Calculated properties

[PET-OMat-S (machine-learned potential)] Mg3Y3CuZn2 (P-62m), (10-10) surface, 6.4 Å film: surface energy γ = 1.06 J/m^2
[BLYP] (100)-oriented Zn2BaSb2 surface (P4/nmm), film thickness 12.6 Å (remark: doubtful: it includes the strain energy of another functional's geometry): surface energy γ = 0.12 J/m^2
[PET-MAD-S 1.6 (machine-learned potential)] (11-20)-oriented V2CSn MAX phase surface, film thickness 4.6 Å: surface energy γ = 2.21 J/m^2
[r2SCAN] Y2SnC (P63/mmc), (10-10) surface, 6.2 Å film: surface energy γ = 1.28 J/m^2